First-principles data

InPOTeSe2 [P1]
functional: SevenNet-l3i5 (machine-learned potential)
lowest ω_opt(Γ) (< 0 if imaginary): 32.47 1/cm